Simulation summary

Al3 Mg2 Rh1 (P6₃/mmc) by DFT (PBEsol) -> DOS near EF (about ±0.4 eV) 0.382 states/eV per atom